Simulation summary

Task: estimate the r²SCAN result for a Zn_Al substitutional defect at the Σ5 (310)[001] symmetric tilt GB in CuAl₂ (θ) (one solute per 0.91 nm² of GB, occupying the Al site that is most compressed) (remark: not checked against measurements).
Answer: impurity segregation energy with respect to a substitutional lattice site in bulk CuAl₂ (negative if bound) -0.23 eV